{"formula": "an O vacancy near the interface of amorphous ZrO2 on amorphous Al2O3", "case": "4.2 Å into the amorphous Al2O3 from interface 2, at a site bonded to 3 Al", "xc": "DFT-HSE06", "remark": "one site in one model; includes a wider rearrangement of the stack; a lower structure may be missing; this method missed its lab check", "transition level above valence band of amorphous ZrO2 (+2/0) [eV]": 4.34, "transition level below conduction band of amorphous ZrO2 (+2/0) [eV]": 0.73, "transition level above valence band of amorphous Al2O3 (+2/0) [eV]": 4.08, "transition level below conduction band of amorphous Al2O3 (+2/0) [eV]": 1.35}
{"formula": "hydroxylated anatase TiO2(001) with 4.7 terminal OH/nm² after adsorption of 3.1 HCl/nm²", "case": "cell area 1.28 nm²", "xc": "r2SCAN+rVV10", "remark": "from a provisional projection", "mean ICOHP of the intact back bonds to O before the modification (surface Ti bonded to 1 Cl of the added atoms) [eV]": -4.63, "mean ICOHP of the intact back bonds to O after the modification (surface Ti bonded to 1 Cl of the added atoms) [eV]": -4.20}
{"formula": "the aqueous equilibrium [Fe(H2O)6]³⁺ + C6H5O7³⁻ ⇌ [Fe(C6H5O7)(H2O)3] + 3 H2O", "case": "ligand, in any protonation state: citrate", "xc": "ωB97M-V/SMD//B3LYP-D4 with 12 explicit outer waters", "remark": "this method missed its lab check; the method's mean absolute error on like measurements is 1.8 log units", "log10 of the binding constant at 25 °C": 16.3, "standard Gibbs energy of reaction at 25 °C [kJ/mol]": -93.1}
{"formula": "AlN (aluminum nitride)", "sg": "P6_3mc, #186", "case": "ordered alloy with Ga substituting for 1 of 6 Al atoms, WZ structure, P31m Al5GaN6 cell, charge state q = 0, (10-10)[-12-10] shear loading, other σij = 0", "xc": "DFT-PBEsol", "true shear stress (at 1.4% shear strain) [GPa]": 1.66, "true shear stress (at 3.5% shear strain) [GPa]": 4.12, "true shear stress (at 7% shear strain) [GPa]": 7.99, "true shear stress (at 10.5% shear strain) [GPa]": 11.4, "true shear stress (at 14% shear strain) [GPa]": 14.2, "true shear stress (at 17.5% shear strain) [GPa]": 16.2}
{"formula": "Re at the bcc Mo Σ11 (113)[1-10] symmetric tilt boundary", "case": "areal solute density 1/0.99 nm⁻²", "xc": "DFT-r2SCAN", "remark": "only its sign was checked against measurements", "Rice-Wang change in the work of separation per solute atom (negative if embrittling) (solute at its most stable site on either fracture surface) [eV]": 0.35, "change in the work of separation per area (solute at its most stable site on either fracture surface) [J/m²]": 0.06}
{"formula": "polar o-phase (Pca21) Hf0.5Zr0.5O2 (100) film with 6 layers of metal ions and vacuum on both sides", "case": "polar axis c, Hf and Zr in alternate planes, 1×2 cell, bare, doped with 2 Y for Hf and 1 O vacancy per 51 Å² cell, dopants in the outermost cation layer at the face with the lower vacuum level before doping", "xc": "r2SCAN on r2SCAN+rVV10 geometries", "remark": "not checked against measurements; the doped film is only metastable", "solution energy (taking up bixbyite Y2O3 and giving off monoclinic HfO2) [eV per Y]": 0.190, "change on doping in the vacuum-level step (face with the higher vacuum level before doping minus face with the lower vacuum level before doping) [eV]": 1.22}
{"formula": "gaseous MoCl5(NMe3)", "case": "name: pentachloro(trimethylamine)molybdenum", "xc": "binary-encounter-Bethe (BEB) theory on Hartree-Fock orbitals with an ωB97M-V threshold", "remark": "not checked against measurements; its ionization threshold is unsure; Hartree-Fock's electronic state may differ from DFT's", "peak total electron-impact ionization cross section [Å²]": 29.5, "electron energy at the peak of the ionization cross section [eV]": 74}
{"formula": "near-interface N dangling bond back-bonded to two Si for Si3N4 on Si(001)", "case": "distance from interface 1 into the amorphous Si3N4: 3.4 Å", "xc": "HISS", "remark": "one site in one model; one charge is only metastable; the glass itself may hold the carrier; the same calculation in HSE06 missed its lab check", "transition level above valence band of Si (0/-1) [eV]": -0.04}
{"formula": "amorphous In-Ga-Zn oxide (In:Ga:Zn = 1:1:4)", "case": "Ga atom (bonded to 4 O; 2.31 Å from the defect) at an O vacancy (charge +2; the missing O was bonded to 1 Ga and 3 Zn; nearest metals Zn at 1.8 Å, Zn at 2.3 Å, Zn at 2.3 Å, Ga at 2.3 Å and Ga at 3.2 Å)", "xc": "DFT-r2SCAN", "remark": "not checked against measurements; a learned potential made the glass; includes a lasting rearrangement of the glass; without the cell's charged background, about 0.2 eV higher per unit of positive charge; with the core hole its sign may differ", "initial-state Ga 1s binding-energy shift (relative to its element's mean in the defect-free film) [eV]": 0.20, "initial-state Ga 1s binding-energy shift (relative to the same atom without the defect) [eV]": -0.15}
{"formula": "the Σ29 (423)[11-2] symmetric tilt grain boundary in L12 Al3Sc", "xc": "LAK + Landauer transport", "remark": "the same calculation in r2SCAN missed its lab check on pure metals' clean boundaries", "specific resistance [fΩ m²]": 2.00, "mean electron reflection probability [%]": 52.7, "Landauer conductance per area [×10¹⁵ S/m²]": 0.2640}
{"formula": "splitting of the silicon model compound Si(SiH3)2(OH)-SiH3 at the Si-Si bond by the NH2O⁻ anion in water", "case": "1 M etchant, 3 more waters treated explicitly, associative channel", "xc": "ωB97M-V/SMD//B3LYP-D4", "remark": "this method missed its lab check", "electronic energy of the reactant complex relative to the separated reactants [kJ/mol]": -86.2, "electronic energy of the first transition state relative to the separated reactants (Si-O forms and H transfer) [kJ/mol]": -56.1, "electronic energy of the first intermediate relative to the separated reactants (adduct) [kJ/mol]": -75.3, "electronic energy of the second transition state relative to the separated reactants (Si-Si breaks) [kJ/mol]": -43.7, "electronic energy of the second intermediate relative to the separated reactants (with the bond broken and a new group on the center) [kJ/mol]": -59.0, "electronic energy of the third transition state relative to the separated reactants (H transfer) [kJ/mol]": -47.6}
{"formula": "bare W(110) surface", "case": "reaction Hf(NO3)4 → HfN4O12* (with its ring open) at a full inhibitor layer of aniline (bound by aniline → C6H6N* + ½ H2; 2.0 per nm²), 10 Pa gas pressure, 1.48 nm² cell", "xc": "transition-state theory on optB88-vdW//r2SCAN+rVV10", "remark": "not checked against measurements; from a constrained structure, not a true saddle; other bonds change too; with estimated vibrations", "log10 of the net rate per site in s⁻¹, ignoring competing reactions (150 °C)": 4.1, "log10 of the net rate per site in s⁻¹, ignoring competing reactions (250 °C)": 4.0, "log10 of the net rate per site in s⁻¹, ignoring competing reactions (350 °C)": 4.0}
{"formula": "C + Fe system (two neutral atoms in free space)", "case": "lowest electronic state found, classical scattering, repulsive part of the potential, vs. center-of-mass energy", "xc": "scalar-relativistic r2SCAN", "remark": "not checked against measurements", "momentum-transfer cross section (at 100 eV) [Å²]": 1.77, "momentum-transfer cross section (at 300 eV) [Å²]": 1.05, "momentum-transfer cross section (at 1000 eV) [Å²]": 0.490, "momentum-transfer cross section (at 3000 eV) [Å²]": 0.201}
{"formula": "H interstitial near the amorphous SiO2/amorphous InGaZnO4 interface", "case": "d = 0.6 Å from interface 2 into a-SiO2, bonding: 1 O (q = +1), 1 In + 1 Zn (q = -1)", "xc": "DFT-HSE06", "remark": "one site in one model", "net spin moment (charge state +1) [μB]": 0.00, "length of the H atom's shortest bond, to O (charge state +1) [Å]": 0.971, "intrinsic atomic orbital (IAO) charge of the H atom (charge state +1) [e]": 0.42}
{"formula": "WCl(NH2)⁺ → Cl⁺ + W(NH2) in the gas phase", "xc": "ωB97M-V//ωB97X-D3(BJ)", "remark": "not checked against measurements; a ground state's spin is unsure", "dissociation energy at 0 K [eV]": 10.21}
{"formula": "the aqueous cleavage of the Si-O bond of Si(OSiH3)2F-OSiH3 (a cluster model of SiO2) by OH⁻", "case": "3 further explicit waters, etchant at 1 mol/L, associative path", "xc": "ωB97M-V/C-PCM//B3LYP-D4", "remark": "this method missed its lab check", "Gibbs energy barrier at 25 °C (largest rise from the reactants or any minimum reached first) [kJ/mol]": 47.0, "log10 of the Eyring rate per bond in s⁻¹ (25 °C, 1 mol/L of etchant)": 4.6}
{"formula": "Ir(111), with a quarter layer of O in fcc hollows (2×2)", "case": "surface Ir atom (bonded to 9 Ir, and to Cl of the adsorbate; 1.2 Å below the adsorbate-free surface's top heavy atom) beside intact adsorbed SiMe3Cl, coverage 0.98 per nm²", "xc": "r2SCAN+rVV10", "remark": "at best metastable, as a reacted form is lower", "shortest bond length Ir-Ir [Å]": 2.72, "longest bond length Ir-Ir [Å]": 2.73, "bond length Ir-Cl (to the adsorbate) [Å]": 2.53}
{"formula": "freestanding ZrO2 membrane with (112) faces and 12 cation layers, derived from the tetragonal P42/nmc polymorph", "case": "indices in the a, b, c = 3.6, 3.6, 5.2 Å setting, adsorbate-free", "xc": "r2SCAN+rVV10", "remark": "not checked against measurements", "effective coordination number in cation layer 1 (counted from the surface, mean of both faces)": 5.2, "effective coordination number in cation layer 2 (counted from the surface, mean of both faces)": 6.0, "effective coordination number in cation layer 3 (counted from the surface, mean of both faces)": 6.8, "effective coordination number in cation layer 4 (counted from the surface, mean of both faces)": 6.4, "effective coordination number in cation layer 5 (counted from the surface, mean of both faces)": 6.8, "effective coordination number in cation layer 6 (counted from the surface, mean of both faces)": 6.65}
{"formula": "gas-phase dissociation AlH2(iBu)⁻ → AlH2⁻ + iBu", "xc": "ωB97M-V//ωB97X-D3(BJ)", "remark": "not checked against measurements", "dissociation energy at 0 K [eV]": 2.41}
{"formula": "gas-phase reaction Al(CH3CH(CH3)O)(CH3)2 + Si(OH)(CH3)(OSiH3)2 → Al(OSi(CH3)(OSiH3)2)(CH3CH(CH3)O)(CH3) + CH4", "case": "second reactant: a molecular model of a silanol beside a methyl; surface modeled: a low-k organosilicate", "xc": "r2SCAN-D4//ωB97X-D3(BJ)", "remark": "not checked against measurements; the new group bends back onto the metal, which a surface may not allow", "reaction enthalpy at 298 K [kJ/mol]": -185.8}
{"formula": "gaseous Nb(NH2)3⁻", "case": "quartet, anion of: triamidoniobium", "xc": "PBE0-D3(BJ)//ωB97X-D3(BJ)", "remark": "a ground state's spin is unsure", "electronic energy of the doublet relative to the quartet [eV]": 0.06}
{"formula": "the gas-phase reaction Al(CH3CH2CH2CH2)(CH3)2 → Al(CH3CH2CH2CH2)(CH3) + CH3", "xc": "RPBE//PBE0-D3(BJ)", "remark": "not checked against measurements", "reaction enthalpy at 298 K [kJ/mol]": 303.4}
{"formula": "bare Ru(0001)", "case": "(diethylamino)trimethylsilane adsorbed, 1.01 nm² cell", "xc": "optB88-vdW//r2SCAN+rVV10", "remark": "not checked against measurements", "molecular adsorption energy (negative if bound) [eV]": -1.05}
{"formula": "LaAlGe (lanthanum aluminum germanide)", "sg": "I4_1md, #109", "case": "r2SCAN lattice parameters and atomic positions", "xc": "DFT-PBEsol", "product ρλ of resistivity and mean free path (constant mean free path, along a) [×10⁻¹⁶ Ω m²]": 85.2, "product ρλ of resistivity and mean free path (constant mean free path, along c) [×10⁻¹⁶ Ω m²]": 114, "product ρλ of resistivity and mean free path (constant mean free path, from the conductivity's mean over directions) [×10⁻¹⁶ Ω m²]": 93.1}
{"formula": "[Ru(NO3)(OH)(H2O)4]⁺(aq)", "case": "octahedral, doublet, ligand bound by 1 O; ligand, in any protonation state: nitrate", "xc": "ωB97M-V/SMD//B3LYP-D4 with no outer waters", "remark": "a structure keeps a stray imaginary mode", "intrinsic atomic orbital charge on Ru [e]": 1.35, "intrinsic atomic orbital charge on the NO3 ligand [e]": -0.72, "mean intrinsic atomic orbital charge per water ligand [e]": 0.21, "intrinsic atomic orbital charge on the hydroxide ligand [e]": -0.46, "intrinsic atomic orbital charge on the most positive H [e]": 0.450, "spin population on Ru": 0.84}
{"formula": "diamond (carbon)", "case": "substitutional Li, most stable geometry for each charge state", "xc": "DFT-r2SCAN", "lowest principal value of the elastic dipole (positive if it expands the crystal) (charge -1, Fermi level at the valence band top) [eV]": 10.9, "middle principal value of the elastic dipole (positive if it expands the crystal) (charge -1, Fermi level at the valence band top) [eV]": 12.6, "highest principal value of the elastic dipole (positive if it expands the crystal) (charge -1, Fermi level at the valence band top) [eV]": 23.5}
{"formula": "a-InGaZnO4 obtained at a quenching rate of 270 K ps⁻¹", "case": "O atom (neighbours Ga at 1.82 Å (which has 3 O), Ga at 1.95 Å (5 O), In at 2.12 Å (5 O); 2.63 Å from the defect) at an O vacancy holding two H (charge 0; as two H on metals; the missing O was bonded to 2 Ga and 1 Zn; nearest metals Zn at 1.8 Å, Ga at 2.0 Å, Ga at 2.2 Å, In at 3.6 Å and Zn at 3.7 Å)", "xc": "r2SCAN ΔSCF", "remark": "not checked against measurements; a learned potential made the glass; includes a lasting rearrangement of the glass", "core-level O 1s binding-energy shift (relative to its element's mean in the defect-free film) [eV]": 0.06}
{"formula": "the aqueous cleavage of the Sn-O bond of Sn(OH)3-OSn(OH)3 (a cluster model of SnO2) by two HF", "case": "3 further explicit waters, etchant at 1 mol/L, its parts already together, an alternative to the lowest path found, a path on which the metal first binds the new group", "xc": "ωB97M-V/SMD//B3LYP-D4", "remark": "this method missed its lab check; the metal has fewer neighbors than in many solids, so may react far more easily than its film; the metal may hold too few waters; ωB97M-V's barriers on metals are below measured ones; forms with a further bridge, which can be much lower, were left out", "Gibbs energy barrier at 25 °C (largest rise from the reactants or any minimum reached first) [kJ/mol]": 67.8}
{"formula": "intermediate in the aqueous cleavage of the Si-H bond of Si-H at a corner of a ten-atom cage cut from silicon and capped with H, as on a (111) face (a cluster model of silicon) by OH⁻", "case": "3 further explicit waters, etchant at 1 mol/L, associative path; at this point: adduct", "xc": "B3LYP-D4/C-PCM", "Si-H distance (bond to the leaving group) [Å]": 1.491, "Si-O distance (new bond) [Å]": 1.783, "angle between the new bond and the bond to the leaving group [degrees]": 98}
{"formula": "zinc-blende gallium(III) arsenide", "sg": "F-43m, #216", "case": "F_i migration, path: the lowest for long-range travel, charge -1", "xc": "DFT-PBEsol", "remark": "the same calculation in r2SCAN missed its lab check", "lowest principal value of the saddle's elastic dipole less the ground state's orientation average (positive if it expands the crystal) [eV]": -4.6, "middle principal value of the saddle's elastic dipole less the ground state's orientation average (positive if it expands the crystal) [eV]": 2.9, "highest principal value of the saddle's elastic dipole less the ground state's orientation average (positive if it expands the crystal) [eV]": 2.9}
{"formula": "(Y, V) co-doped rutile TiO2 with 1 Y and 1 V on Ti sites in 8 formula units", "case": "lowest-energy config. found, stress = 0, SG Cm, ideal rutile axes, a ≤ b", "xc": "DFT (LDA)", "remark": "the same calculation in PBEsol on the r2SCAN+rVV10 structure missed its lab check; functionals give different forms of the rutile cell", "optical permittivity along a": 6.46, "optical permittivity along b": 6.46, "optical permittivity along c": 7.23}
{"formula": "amorphous In-Zn mixed oxide with a molar In-to-Zn ratio of 1:5", "case": "O atom (bonded to 1 In and 3 Zn; 3.50 Å from the defect) at an O vacancy (charge 0; the missing O was bonded to 1 In and 3 Zn; nearest metals Zn at 1.6 Å, Zn at 1.7 Å, In at 2.2 Å, Zn at 2.6 Å and Zn at 3.1 Å)", "xc": "DFT-r2SCAN", "remark": "such values missed their lab check; a learned potential made the glass; the sign means little, as η is near 1", "quadrupole coupling C_Q of ¹⁷O [MHz]": -3.92, "field-gradient asymmetry η": 1}